1. USiS(100) surface (space group No. 129), 3.7 Å slab: r²SCAN+SOC electronic density of states near the Fermi level (within about 0.2 eV) 0.753 states/eV per atom, largest single-site spin moment (m_max) 2.368 Bohr magnetons, maximum on-site orbital magnetic moment (absolute value) 1.430 Bohr magnetons